First-principles data

| compound | space group | theory | result | expt. |
|---|---|---|---|---|
| trigonal LiRhSe2 (lithium rhodium selenide) | #164 | r2SCAN meta-GGA | lattice parameter along the a axis 3.754 angstrom; lattice parameter c 5.891 angstrom; density 6.184 g/cm3; average nearest-neighbor distance ⟨dNN⟩ 2.571 angstrom | - |
| rock-salt SrS | - | DFT (PBEsol) | lattice parameter along the a axis 5.977 angstrom; density 3.724 g/cm3; average nearest-neighbor distance ⟨dNN⟩ 2.988 angstrom; average distance between Sr and its 6 nearest neighbours 2.988 angstrom | a = 6.02 Å (cubic), density 3.7 g/cm³ (NaCl type) |